{"formula": "indium monochloride (InCl)", "sg": "#63", "case": "(001) biaxial strain, ε_∥ = +1.5%, ε_⊥ = 0", "xc": "DD-RSH-CAM", "calculated minimum vertical band gap [eV]": 2.301}
{"formula": "Sr3S2Se", "sg": "#164", "xc": "r2SCAN", "calculated minimum vertical band gap [eV]": 3.227}
{"formula": "Rb2AuBr (rubidium gold bromide)", "sg": "#166", "case": "fixed Rb2AuCl cell", "xc": "PBEsol", "calculated minimum vertical band gap [eV]": 2.985}
{"formula": "Cs2TaSCl5", "sg": "I4mm", "xc": "PBEsol", "calculated minimum vertical band gap [eV]": 2.299}